DFT results

Calculations on P63/mmc C(0001) on Cmcm ScGe2(010) with r2SCAN+rVV10 yield an interfacial work of separation of 0.765 J/m^2, a minimum interfacial distance of 2.55 Å and a contact potential difference Φ(C) − Φ(ScGe2) of 1.36 eV.
Calculations on ML BiOCl/Sb(01-12) with r2SCAN+rVV10 yield an energy per unit area to separate the interface into unrelaxed slabs of 0.247 J/m^2, a height of the monolayer above the substrate surface of 3.37 Å, a contact work function of 4.20 eV and a vacuum level change (sheet-covered minus bare surface) of 0.242 eV.